{"compound": "melt-quenched amorphous InGaZnO4 (quench rate 270 K/ps)", "system": "Ga atom (bonded to 4 O; 3.96 Å from the defect) at interstitial H (charge -1; as a hydroxyl; nearest metals Zn at 2.5 Å, Ga at 2.8 Å, In at 2.9 Å, Zn at 3.0 Å and Ga at 3.1 Å)", "method": "DFT-r2SCAN", "remark": "such values missed their lab check; a learned potential made the glass; metals trap two of the electrons, and in HSE06 such forms are almost never as stable as charge +1; includes a lasting rearrangement of the glass", "⁷¹Ga quadrupolar coupling constant C_Q [MHz]": -21.8, "asymmetry parameter η of the electric field gradient tensor": 0.77}